Calculated properties

* an N vacancy near the interface of Si3N4 on the polar faces of Al0.25Ga0.75N, 5.0 Å into the amorphous Si3N4 from interface 1, the metal face, (0001), of Al0.25Ga0.75N against Si3N4, at a site bonded to 3 Si: hybrid DFT (HSE06) (remark: one site in one model) net spin moment (charge state -1) 0.00 μB, shortest distance across the vacancy, Si-Si (charge state -1) 2.41 Å
* [Ce(C9H6NO)(H2O)6]²⁺(aq), square antiprismatic, doublet, ligand bound by 1 phenolic O and 1 ring N; ligand, in any protonation state: 8-hydroxyquinolinate: B3LYP-D4/C-PCM with 12 explicit outer waters mean bond length from Ce to the ligand's phenolic O 2.402 Å, mean bond length from Ce to the ligand's ring N 2.675 Å, mean bond length from Ce to water 2.614 Å, number of hydrogen bonds donated to the outer waters 11, number of hydrogen bonds accepted from the outer waters 8
* single Sn adatom on monolayer MoSe2: DFT (PBEsol) (remark: the same calculation in r2SCAN+rVV10 missed its lab check on metal adatoms) adsorption energy from the free atom (negative if bound) -1.133 eV
* a single Cr adatom on Al(110): transition-state theory on RPBE with r2SCAN+rVV10's prefactor (remark: the same calculation in r2SCAN+rVV10 missed its lab check on barriers; the adatom is metastable, as it's lower once it enters or rearranges the surface) rate per path of hopping in the easiest direction (25 °C) 46000 s⁻¹, rate per path of hopping in the easiest direction (100 °C) 1.8e+06 s⁻¹, rate per path of hopping in the easiest direction (250 °C) 1.1e+08 s⁻¹, rate per path of hopping in the easiest direction (400 °C) 1.1e+09 s⁻¹